| formula | space group | case | method | remark | DOS near EF (about ±0.2 eV) [states/eV per atom] |
|---|---|---|---|---|---|
| Ga₂PtRu | No. 123 | - | LAK | - | 0.244 |
| AuLaSn | No. 186 | -1% biaxial strain parallel to (0001) | OFR2 | doubtful: the average over energy may be far from the value at the Fermi level itself, and can even change the other way | 0.243 |